Simulation summary

orthorhombic LaSi5 in Immm by PET-OMAD-S (machine-learned potential) => K0 87 GPa
CaScCu2Ga2 in P-3m1 by HSE06 => theoretical Eg 0.0 eV
monoclinic CaHfNa2Te4 in P2/m, under biaxial strain of -2.4% in the (001) plane, other dimensions fixed by r2SCAN => theoretical Eg 0.4 eV
rhombohedral NZnZr2 in R3m by PET-OMat-S (machine-learned potential) (remark: without LO-TO splitting) => maximum zone-center phonon frequency (no LO-TO splitting) 513 cm-1
trigonal BaMg6N6Sr2 in P-31m by HSE06 (remark: doubtful: it includes the strain energy of another functional's geometry) => ΔE_mix vs. P-3m1 SrMg2N2 and P-3m1 BaMg2N2 10.33 meV atom⁻¹
monoclinic Br2CaCl2InTl in Cm by HSE06 (remark: doubtful: it includes the strain energy of another functional's geometry) => ΔE_mix vs. Cm CaTlInBr4 and Cm CaTlInCl4 2.665 meV atom⁻¹
CuAsTe in P-3m1 by r2SCAN+SOC => enthalpy of formation 0.0 eV per atom
triclinic Cd2Mg3Te6Zn in P1 by PBEsol => average volume per atom 33 A^3/atom
rhombohedral AlAs3In3P in R3m, uniaxial [1-100] strain of -3% by r2SCAN+D4 => energy difference ΔE with respect to the unstrained lattice 6.653 meV atom⁻¹, axial stress under uniaxial loading (tensile positive) -2.677 GPa
orthorhombic AsN3Nb2Ta2 in Pmm2, (001) in-plane biaxial strain of -1.6% by r2SCAN => average volume per atom 12 A^3/atom
tetragonal Al3Ru2 in I4/mmm, under biaxial strain of -4.5% in the (110) plane, other dimensions fixed by OFR2 => near-Fermi-level density of states (DOS, window half-width ≈ 0.2 eV) 0.232 states/eV per atom, energy difference ΔE with respect to the unstrained lattice 94.72 meV atom⁻¹, average in-plane normal stress (+ tensile, − compressive) -27.68 GPa
hexagonal Co2Mo3Ni in P-6m2, fixed Mo3Ru2Ni cell by WC => near-Fermi-level density of states (DOS, window half-width ≈ 0.2 eV) 1.101 states/eV per atom, spin polarisation of the electronic states near the Fermi level -10.38 %, maximum atom-resolved spin moment 0.729 μB
Nb2Zn in P4/nmm by LDA => average volume per atom 16 A^3/atom
hexagonal CGeTaZr in P-6m2 by LDA (VWN) => near-Fermi-level density of states (DOS, window half-width ≈ 0.2 eV) 0.534 states/eV per atom
rhombohedral BrF2Rb in R-3m, under biaxial strain of -2.25% in the (0001) plane, other dimensions fixed by vdW-DF3-opt1 => theoretical Eg^dir 2.783 eV
tetragonal Al4Ru5W in P4/mmm by HSE06 => average volume per atom 13 A^3/atom